Calculated properties

Cu2SiO3 (Cmc21) by DFT-HSE06 => E_form -1.59 eV/atom
Ru4W11 (P42/mnm) by DFT-r2SCAN => mean energy for a set of vacant lattice sites 2.58 eV
Ba8Zn7RhC8O24F16 (Pm) by DFT-HSE06 => calculated energy gap 3.44 eV
Ta2BaO6 (Fm-3m) by DFT-HSE06 => average volume per atom 14.0 Å³/atom
BaAuO2 (C2/m) by DFT-HSE06 => calculated Eg (direct) 2.98 eV, calculated band gap including spin-orbit coupling 2.75 eV
Bi8Ga15ZrP8 (C2) by r2SCAN+rVV10 (remark: the magnetic order is undecided) => largest site-resolved magnetic moment 0.42 μB, spontaneous magnetization 0.01 T, FM stabilisation energy against the most favourable competing order 0.0 meV per magnetic atom
Ga2MgSiN4 (102) surface (I-42m) by DFT-PBEsol => VBM depth below vacuum 5.20 eV
InMg2CuSe4 (Pmn21) by a search for surface states (r2SCAN) => surface band gap (semilocal DFT) 1.09 eV
GaAu8 (Immm) by DFT-r2SCAN => B0 146 GPa
Zr2HfSb (I-4) by DFT-r2SCAN => mass per unit volume 8.76 g/cm³, energy relative to competing phases 21 meV per atom, atomisation energy per atom 5.61 eV/atom, electronic DOS g(EF) 0.52 per eV per atom
ZnPd4Si (001) surface (Pnma) by RPBE => surface energy σ 1.09 J/m2
MoAg8Sb7S8 (P1) by r2SCAN+rVV10 => mass per unit volume 5.95 g/cm³, energy relative to competing phases 180 meV per atom, atomisation energy per atom 3.22 eV/atom, electronic DOS g(EF) 0.12 per eV per atom